Compound, Space group, Case, Functional, Result
Hf4S7Cl, #156, -, "r²SCAN+rVV10, from the Fermi surface", mean plasma energy ħω_p 2.19 eV
(001) Cu2ZnGaAlSe5 surface, #1, -, r²SCAN, surface energy per unit area 0.48 J/m2
(110) NiSi2 surface, #225, spin polarisation off, r²SCAN, surface energy per unit area 1.22 J/m2
Mg3Zr4N7, #146, -, r²SCAN, V/N 11.5 Å³/atom
(211) Bi12SiO20 surface, #82, -, r²SCAN, surface energy per unit area 0.46 J/m2
PbHfV2O8, #14, -, r²SCAN+U, crystal density 7.06 g cm⁻³
Ga5Si2As5, #114, -, r²SCANh, V/N 23.0 Å³/atom
Co2BeSi, #225, -, r²SCAN, crystal density 6.85 g cm⁻³; energy above the convex hull of competing phases -53 meV per atom; cohesive energy E_c 4.98 eV atom⁻¹; density of states at the Fermi level 0.28 per eV per atom
Cs8KYZr3As8, #5, -, r²SCAN, crystal density 4.07 g cm⁻³; energy above the convex hull of competing phases 15 meV per atom; cohesive energy E_c 3.29 eV atom⁻¹
(100) PbTi3O7 surface, #11, -, r²SCAN, surface energy per unit area 0.35 J/m2
Ag2AlBTe4, #82, -, r²SCAN, crystal density 5.77 g cm⁻³; energy above the convex hull of competing phases 99 meV per atom; cohesive energy E_c 3.21 eV atom⁻¹
Pt9AuAs2Se6, #1, -, PBEsol, incompressibility 152 GPa
Sc5Ge3, #193, -, r²SCAN, "ρ_ph(300 K) along the best-conducting direction (r2SCAN, SOC-corrected where applicable) 85.27 μΩ cm"
Cu2AsO4, #2, -, r²SCAN+U, total magnetic moment per atom 0.00 μB per atom
GdBiCr2O6, #26, -, r²SCAN, crystal density 8.25 g cm⁻³; energy above the convex hull of competing phases 12 meV per atom; cohesive energy E_c 5.53 eV atom⁻¹
Fe5NbO10, P-1, -, r²SCAN+U, calculated band gap 2.06 eV